First-principles data

PET-OMat-S (machine-learned potential) predicts that WMo4Si3 (I4/mcm, no. 140) (remark: without LO-TO splitting) has a top optical phonon of 454 cm⁻¹.

PET-OMat-S (machine-learned potential) gives Sc2GeS (R-3m, no. 166) (remark: without LO-TO splitting) a top optical phonon of 278 cm⁻¹.

PBEsol predicts that NiCu2Al3 (P4/mmm, no. 123) (remark: without LO-TO splitting) has a top optical phonon of 351 cm⁻¹.

SevenNet-0 (machine-learned potential) gives Mn2NiAl3 (P4/mmm) (remark: without LO-TO splitting) a top optical phonon of 339 cm⁻¹.

PBEsol predicts that Mg2Y3In (P-3m1) (remark: without LO-TO splitting) has a top optical phonon of 231 cm⁻¹.

MACE-MPA-0 (machine-learned potential) predicts that Ti2MoAu (P4/mmm, no. 123) (remark: without LO-TO splitting) has a top optical phonon of 260 cm⁻¹.

PET-OMAD-S+D3(BJ) (machine-learned potential) predicts that Hf6In2S (Fm-3m, no. 225) (remark: without LO-TO splitting) has a top optical phonon of 448 cm⁻¹.

PBEsol predicts that MgHf4N5 (I4/m, no. 87) (remark: without LO-TO splitting) has a top optical phonon of 565 cm⁻¹.

SevenNet-l3i5 (machine-learned potential) predicts that Pd2TeSe6 (P-31m, no. 162) (remark: without LO-TO splitting) has a top optical phonon of 177 cm⁻¹.

PBEsol predicts that Nb2BAs (P6_3/mmc, no. 194) (remark: without LO-TO splitting) has a top optical phonon of 622 cm⁻¹.

PBEsol predicts that CaCuAl (Pnma, no. 62) (remark: without LO-TO splitting) has a top optical phonon of 268 cm⁻¹.

PBEsol predicts that CaPt2GaSi (P4/nmm, no. 129) (remark: without LO-TO splitting) has a top optical phonon of 382 cm⁻¹.

PBEsol predicts that CaY2As2 (P4/mbm, no. 127) (remark: without LO-TO splitting) has a top optical phonon of 222 cm⁻¹.

PET-OMAD-S (machine-learned potential) gives Na2MgSnSe4 (I-4, no. 82) (remark: without LO-TO splitting) a top optical phonon of 299 cm⁻¹.

PBEsol gives VMo2 (Cmcm, no. 63) (remark: without LO-TO splitting) a top optical phonon of 289 cm⁻¹.

EAM (force field) gives Ti3MoNi2 (P4/mmm, no. 123) (remark: doubtful: it relaxed to a cell whose proportions differ from the given one's by over 8%; without LO-TO splitting) a top optical phonon of 264 cm⁻¹.

PBEsol predicts that Ni2CuAl (I4/mmm, no. 139) (remark: without LO-TO splitting) has a top optical phonon of 335 cm⁻¹.

Stillinger-Weber (force field) gives Hg3SSe2 (Cmc2_1, no. 36) (remark: without LO-TO splitting) a top optical phonon of 338 cm⁻¹.

SevenNet-l3i5 (machine-learned potential) gives CoNi4Cu (P4/mmm) (remark: without LO-TO splitting) a top optical phonon of 325 cm⁻¹.

PBEsol predicts that Ba2LaAu (P4mm, no. 99) (remark: without LO-TO splitting) has a top optical phonon of 92 cm⁻¹.

PBEsol gives Co3Ag2Cu2 (I4mm) (remark: without LO-TO splitting) a top optical phonon of 278 cm⁻¹.

PET-OMat-S (machine-learned potential) predicts that Co3AgCu3 (R3m, no. 160) (remark: without LO-TO splitting) has a top optical phonon of 268 cm⁻¹.

PET-MAD-S 1.6 (machine-learned potential) gives ScAu8Ag2 (C2/m, no. 12) (remark: without LO-TO splitting) a top optical phonon of 210 cm⁻¹.

EAM (force field) predicts that Ti3Mo3Al2 (R32, no. 155) (remark: without LO-TO splitting) has a top optical phonon of 360 cm⁻¹.